Calculated properties

Calculations on low-density amorphous InGaZnO4 (5.24 g/cm³) (defects: none) with r²SCAN with semicore states (remark: such values missed their lab check, which had only other elements; a learned potential made the glass) yield an average absolute indium-115 quadrupole coupling constant C_Q (mean of 8 quenched samples) of 237 MHz, an average magnitude of the ¹¹⁵In quadrupole coupling constant C_Q, lowest of 8 melt-quenched structures of 225 MHz, a highest per-sample mean magnitude of the ¹¹⁵In nuclear quadrupole coupling constant C_Q across 8 quenched samples of 249 MHz and a scatter (1σ) of the mean size of the quadrupole coupling C_Q of ¹¹⁵In (over 8 quenched samples) of 8 MHz.